elementary step CH$_{3}$N(CH$_{3}$)CHCN(CH$_{3}$)CH$_{3}$* + O* → CH$_{3}$N(CH$_{2}$)CHCN(CH$_{3}$)CH$_{3}$* + OH* on Co(0001); r2SCAN+rVV10//rev-vdW-DF2 (remark: the same calculation in rev-vdW-DF2 missed its lab check); E$_{TS}$ − E$_{IS}$, with the reactants adsorbed separately as the initial state: 1.17 eV
the reaction CH3NC(CH3)NCH2* + O* → CH3NC(CH3)NCH* + OH* on Ru(10-15); optB88-vdW//rev-vdW-DF2 (remark: the same calculation in rev-vdW-DF2 missed its lab check); E$_{TS}$ − E$_{IS}$, with the reactants adsorbed separately as the initial state: 1.74 eV
the reaction Al(C2H5)3* + TiCpCl3* → Al(C2H5)3Cl* + TiCpCl2* on Al-terminated γ-TiAl(110); r2SCAN+rVV10//rev-vdW-DF2 (remark: the same calculation in rev-vdW-DF2 missed its lab check; the energy of spin polarization is rev-vdW-DF2's; may be too high, as its change with spin is borrowed; only an estimate, as no saddle converged; the slab's lower magnetic state isn't used); E$_{TS}$ − E$_{IS}$, with the reactants adsorbed separately as the initial state: 0.40 eV
elementary step MoCl$_{5}$* + B* → MoCl$_{4}$* + BCl* on Mo(321); rev-vdW-DF2 (remark: this method missed its lab check; the barrier may be far too high, as the path may not begin at the reactant's lowest pose; further bonds break past the saddle); E$_{TS}$ − E$_{IS}$, with the reactants adsorbed separately as the initial state: 1.21 eV